Simulation summary

With ωB97M-V/SMD//B3LYP-D4, we obtain for the aqueous oxidation of the Al-N bond of Al(OH)2(H2O)-NH2 (a cluster model of AlN) by Br2 (3 further explicit waters, etchant at 1 mol/L, multistep oxidation) (remark: this method missed its lab check; no saddle was found, so a constrained structure stands in for it; includes the metal's uptake of water; the metal may hold too few waters) a free energy of the Br–Br cleavage transition state TS2 at 25 °C relative to the reactants at infinite separation of 32.8 kJ mol⁻¹.

Calculations on a C atom (in C14H20HfO; bonded to 2 C and Hf, and to Mo of the surface) of reacted Hf(MeCp)2Me(OMe) (rearranged) on adsorbate-free Mo (110) facet (coverage = 0.65/nm2) with r2SCAN+rVV10 (remark: other products may be lower) yield a d(C–C) of 1.47 Å, a d(C–Hf) of 2.29 Å, a d(C–Mo_surf) of 2.33 Å and a height above the topmost non-hydrogen atom of the adsorbate-free surface of 2.2 Å.

Calculations on SnS2 in P-3m1 (1T polytype, in tension along [0001], other stresses relaxed) with rev-vdW-DF2 (remark: the same calculation in r2SCAN+rVV10 missed its lab check) yield an ideal tensile strength (first maximum of the true stress) of 1.34 GPa.

Calculations on a N-for-Se substitution neighboring a Nb-for-W substitution in 2H-WSe2 (2H polytype, at the measured lattice, charge -1, Cs symmetry, local vibrational mode: the highest of 3) with DFT (PBEsol) yield a harmonic vibrational frequency of 586 1/cm.

Calculations on an O atom (neighbours Ga at 1.81 Å (which has 4 O), Ga at 1.85 Å (4 O), Ga at 1.97 Å (5 O)) in In-Ga-O in the amorphous phase (In:Ga at. ratio 1:5) (pristine, quenched model 1, 1 eV broadening, energies calibrated against the measured ZnO peak) with r2SCAN with a full core hole (remark: such values missed their lab check; a learned potential made the glass) yield an onset energy of the oxygen K-edge NEXAFS spectrum at the 0.25 Mb level of 533.03 eV, a spectral centroid Ec of the oxygen K-edge absorption in the range 528 to 548 eV of 538.79 eV, an O K-edge NEXAFS peak position (1st of 2) of 535.0 eV and an O K-edge NEXAFS peak energy (2nd peak out of 2) of 545.1 eV.

Calculations on the band of the less bonded N-H stretch of hydrogen-bonded NH2 bonded to Hf and Si (one mode per cell) at the reacting site before the step N-HfCl3* + N2H4 → N-HfCl2(NHNH2)* + HCl (earlier: HfCl4 binds at N-H and loses Cl as HCl) on β-Si3N4(0001) with 6.0 NH2 and 6.0 NH per nm² (1.5 nm² cell) with rev-vdW-DF2 (remark: not checked against measurements) yield an integrated IR absorption intensity per cell, polarised along the surface normal of 0.0 km/mol.

Calculations on a free-standing (110) film of 4 cation layers cut from rutile (P42/mnm) GeO2 (2×1 cell, with 1 × (O replaced by 2 F) on each face per 36 Å² cell) with r2SCAN+rVV10 (remark: not checked against measurements) yield a surface stress f along the 5.75 Å cell axis (f > 0 for tension) of 2.38 N/m, a surface stress ⊥ 5.75 Å cell edge (+ tensile, − compressive) of 0.33 N/m and a shear surface stress along the 5.75 Å cell edge (absolute value) of 0.00 N/m.

Calculations on a Ge-for-Te substitution in Bi3 Sb1 Te6 in R-3m (ordered alloy, 6c site with 3 Bi nearest neighbors at an average distance of 3.07 Å) with DD-RSH-CAM (remark: a charge may not be stable; a further charge may be stable; this method missed its lab check) yield a most positive stable charge state of 4 e and a q_min (lowest stable charge state) of -2 e.

With RPBE//rev-vdW-DF2, we obtain for SiH2I adsorbed on (112)-oriented, Si-terminated tetragonal WSi2 after prior adsorption of 6.4 Br atoms/nm² (lateral cell area: 1.24 nm²) (remark: the same calculation in rev-vdW-DF2 missed its lab check on clean surfaces; the surface itself rearranges; the layer rearranges into a higher form than its reference, and a lower one may exist; an adsorbed state may be short-lived; the layer has a lower arrangement that the search missed) a change in adsorption energy relative to the clean surface (positive = weaker binding) of 2.02 eV.

Calculations on a substitutional Au impurity neighboring a substitutional Ga impurity in Si-I (charge -1, spin 1/2, about Cs symmetry, nucleus: Si with 3 Si at 2.32 to 2.37 Å and 1 Au at 2.39 Å, with the most spin, mean of 2 alike) with HSE06 hybrid DFT (remark: the isotropic part lacks core polarization) yield a Fermi-contact hyperfine coupling a for silicon-29 of -108 MHz and a ²⁹Si anisotropic hyperfine parameter b (with A∥ = a + 2b) of -23.1 MHz.

Calculations on the gas-phase oxidative addition Ir(Me-amd)(CO)2 + HI → IrH(Me-amd)I(CO)2 (Me-amd: N,N'-dimethylacetamidinate) with transition-state theory with Eckart tunneling on PW6B95-D3(BJ)//ωB97X-D3(BJ) (remark: the same calculation in ωB97M-V missed its lab check on rates; overstated, as the saddle lies below the reactants; may be far slower at low pressure) yield a log₁₀ of the rate coefficient in cm³ molecule⁻¹ s⁻¹ at 100 °C in the high-pressure limit of -13.9, a log₁₀ of the rate coefficient in cm³ molecule⁻¹ s⁻¹ at 200 °C in the high-pressure limit of -14.0, a log₁₀ of the rate coefficient in cm³ molecule⁻¹ s⁻¹ at 300 °C in the high-pressure limit of -14.0 and a log₁₀ of the rate coefficient in cm³ molecule⁻¹ s⁻¹ at 400 °C in the high-pressure limit of -13.9.

Calculations on Sn-doped polar orthorhombic ZrO2 (Pca2₁) with Sn on 6.25% of cation sites (epitaxial constraint: polar phase (111), biaxial strain 0%, orientation of lowest energy for this phase, 1 SQS, Zr30Sn2O64) with DFT (PBEsol) (remark: not checked against measurements) yield a total energy relative to the ferroelectric orthorhombic (Pca2_1) film of 0.0 meV per formula unit.